First-principles data

The (100) surface of CaRuCuSi2 (space group I-4m2) (9.9 Å film) was studied in DFT (LDA), where its work function equals 4.23 eV.

The (110) face of Mg4 Sc1 Zn5 (space group P4/mmm) (6.9 Å film) was studied in DFT-PBEsol (remark: doubtful: the cells may differ in a second way, such as a distortion that only some of them made, so their differences needn't come from the stated change), where its work function equals 3.98 eV.

The (0001) face of Al2 Co1 Ni2 (space group R-3m) (9.7 Å film) was studied in DFT-PBEsol, where its work function equals 4.79 eV.

Within OFR2, the (100) face of Ag4 Ti1 (space group I4/m) (12.8 Å film) is found to have a work function of 4.31 eV.